First-principles data

BEEF-vdW run on CuORb [I4/mmm, tetragonal], Zn_Cu, 1 in 12 (remark: doubtful: it includes the strain energy of another functional's geometry) finished: substitutional energy = 0.6 eV
PBEsol run on In4PAsSb2 [P3m1], Te substituting for As, 1 in 4 finished: substitutional energy = 0.2 eV
r2SCAN run on γ-molybdenum monocarbide [P-6m2, hexagonal], In_Mo, 1 in 18 finished: substitutional energy = 5.2 eV
r2SCAN run on ScBr3, O substituting for Br in a sheet, 1 in 24 finished: substitutional energy = 0.7 eV
HSE06 run on Au₃Sc₄Sn [R-3m, rhombohedral], Al_Sn, 1 in 4 finished: substitutional energy = 0.2 eV
PBEsol run on AlGa₃N₂P₂ [Amm2, orthorhombic], Hg_Al, 1 in 4 (remark: doubtful) finished: substitutional energy = 2.8 eV
HSE06 run on O₆ScY₃ [R-3, rhombohedral], Ag_Y, 1 in 12 finished: substitutional energy = 11.1 eV
PBEsol run on TaIrSi [Pnma], Pb substituting for Ir, 1 in 8 finished: substitutional energy = 6.0 eV